Simulation summary

| formula | space group | case | functional | surface energy γ [J/m2] |
|---|---|---|---|---|
| hexagonal LaH3O3 (0001) surface | - | 5.7 Å thick film | DFT-PBEsol | 0.65 |
| RbI3 | Pnma | (001) surface, 14.7 Å film | DFT-r2SCAN | 0.10 |